First-principles data

amorphous InGaZnO₄ with a low mass density of 4.75 g cm⁻³, In atom (bonded to 6 O; 2.03 Å from the defect) at an O vacancy (charge +2; the missing O was bonded to 3 In and 1 Ga; nearest metals In at 2.0 Å, Ga at 2.2 Å, In at 2.4 Å, In at 2.8 Å and Zn at 3.5 Å); r2SCAN meta-GGA (remark: such values missed their lab check, which had only other elements; a learned potential made the glass); quadrupole coupling constant C_Q of ¹¹⁵In: 319 MHz; asymmetry η_Q of the quadrupole coupling tensor: 0.18